* acetylacetone (enol) adsorbed on bare amorphous HfO2, coverage 0.84 per nm², reacted: split into C5H7O2 (on Hf) and H (on O), 1 O-H bond opened: RPBE-D3//r²SCAN+rVV10 (remark: not checked against measurements; one small patch, and a learned potential made the glass; other products may be lower) E_ads for reactive adsorption from the gas phase (negative if exothermic) -2.01 eV
* BCl3 on bare Si(111)-(2×2) featuring adatoms and rest atoms, coverage 0.65 per nm², reacted: split into BCl2 (on Si) and Cl (on Si), 1 B-Cl bond opened: HSE06-D3//r²SCAN+rVV10 (remark: the same calculation in r2SCAN+rVV10 missed its lab check; other products may be lower) E_ads for reactive adsorption from the gas phase (negative if exothermic) -2.14 eV
* SiMe3Cl adsorbed on GaN(10-10), with one F on each top Ga and one H on each top N, coverage 1.01 per nm², reacted: split into SiC3H9F (with F from the surface, unbound) and Cl (on Ga), 1 Si-Cl bond opened: r²SCAN+rVV10 (remark: not checked against measurements; other products may be lower) E_ads for reactive adsorption from the gas phase (negative if exothermic) -1.52 eV
* H2 adsorbed on bare β-Si3N4(0001), coverage 0.67 per nm², reacted: split into H (on N) and H (on Si), 1 H-H bond opened: RPBE-D3//r²SCAN+rVV10 (remark: not checked against measurements; the surface is metastable, as it has a lower form) E_ads for reactive adsorption from the gas phase (negative if exothermic) -2.01 eV